compound, system, method, shortest bond distance around Y at the energetically preferred domain-wall site [angstrom], QTAIM (Bader) net charge of Y at its lowest-energy position at the domain wall [e], min. Y bond length (preferred domain) [angstrom], Bader partial charge of the yttrium atom in its preferred domain [e]
180° domain wall on (010) in ferroelectric orthorhombic Pca2_1 Hf0.5Zr0.5O2 with Y substituted for Hf at the wall, "tetragonal pattern kept, polar layers in register, cations ordered in planes alternating along c, -1% biaxial strain across the polar axis, charge -1, defect at (0, 0, 0) of the non-polar parent cell, one defect per 53 Å² of wall", r2SCAN+rVV10, 2.19, 2.25, 2.15, 2.24